Simulation summary

According to optB88-vdW//rev-vdW-DF2, RuI3 on CsCl-structured RuSi(110), mixed Ru/Si termination (remark: the same calculation in rev-vdW-DF2 missed its lab check on binding energies) has a harmonic ΔG_ads at 200 °C, 10 Pa of -3.65 eV, a harmonic ΔG_ads at 300 °C, 10 Pa of -3.34 eV and a harmonic ΔG_ads at 400 °C, 10 Pa of -3.03 eV.
At the rev-vdW-DF2 level, I adatom overlayer on Si-terminated MoSi2(112) (tetragonal phase) (1.24 nm² of surface per periodic cell) shows a work function at a coverage of 0.8 per nm² of 4.85 eV, a Δq_Bader per adsorbate (mean, negative for electron gain) at 0.8 nm⁻² of -0.46 e, a work function at a coverage of 1.6 per nm² of 5.05 eV, a Δq_Bader per adsorbate (mean, negative for electron gain) at 1.6 nm⁻² of -0.45 e, a work function at a coverage of 3.2 per nm² of 5.29 eV and a Δq_Bader per adsorbate (mean, negative for electron gain) at 3.2 nm⁻² of -0.43 e.
At the r2SCAN ΔSCF level, an O atom (of a hydroxyl; neighbours Zn at 1.97 Å (which has 4 O), Zn at 2.10 Å (5 O), In at 2.18 Å (6 O); H at 0.993 Å; 0.99 Å from the defect) at interstitial H (charge -1; as a hydroxyl; nearest metals Zn at 2.4 Å, Zn at 2.5 Å, Zn at 2.6 Å, In at 2.6 Å and Ga at 2.8 Å) in InGaZnO4 in the amorphous state (remark: a learned potential made the glass; it may ionize in a larger cell; metals trap two of the electrons, and in HSE06 such forms are almost never as stable as charge +1; without the cell's charged background, about 0.2 eV higher per unit of positive charge) shows an oxygen 1s core-level binding energy minus its mean value in the film without defects of 1.44 eV.
At the PBE0-D3(BJ) level, the gas-phase reaction Y(dmp)3 → Y(dmp)2 + dmp (dmp: 3-dimethylaminopropyl) shows an initial-state Y-C bond length for the ligand that is lost of 2.439 Å, an initial-state Y-N bond length for the ligand that is lost of 2.708 Å, a total Mayer-Wiberg bond order to the leaving ligand of 0.84, a sum of Bader atomic charges over the leaving ligand in the reactant of -0.70 e and an electronic dissociation energy with fragments kept at their geometries in the reactant of 392 kJ/mol.
According to r2SCAN+rVV10, initially bare anatase TiO2(101), after adsorbing 0.9 HF per nm² (1.16 nm² cell) has a number of severed backbonds in the slab cell of 0.0.
According to HSE06, a single germanium vacancy near the boundary between SiO2 and (001) Si0.75Ge0.25 pseudomorphically strained to silicon (7.7 Å into Si0.75Ge0.25 from interface no. 1, site having 1 Ge and 3 Si atoms as bonding partners) (remark: one site in one model) has a net spin polarization N↑ − N↓ in charge state -1 of 1 μB, a minimum Si–Si distance across the vacancy (q = -1) of 2.73 Å and a largest Hirshfeld atomic magnetic moment, on Si, in charge state -1 of 0.42 μB.
At the ωB97X-D3(BJ) level, gaseous Ge(OMe)3⁻ (singlet, anion of: trimethoxogermanium) shows a Hirshfeld charge q(Ge) of 0.13 e, a minimum q_Hirshfeld among the OMe ligands of -0.39 e and a max. Hirshfeld charge per OMe ligand of -0.37 e.
At the LAK ΔSCF on r2SCAN geometries level, a Ga atom (neighbours O at 1.81, 1.85 and 1.86 Å; H at 1.64 Å; nearest metal In at 3.07 Å; 1.63 Å from the defect) at an O vacancy holding one H (charge -1; as H on metal; the missing O was bonded to 3 In and 1 Ga; nearest metals Ga at 1.6 Å, In at 2.3 Å, In at 2.6 Å, In at 3.0 Å and In at 3.6 Å) in indium gallium oxide (amorphous, 3 In per 1 Ga) (remark: not checked against measurements; a learned potential made the glass; it may ionize in a larger cell; metals trap two of the electrons, and in HSE06 such forms are almost never as stable as charge +1; without the cell's charged background, about 0.2 eV higher per unit of positive charge) shows a gallium 2p core-level binding energy minus its mean value in the film without defects of 0.07 eV.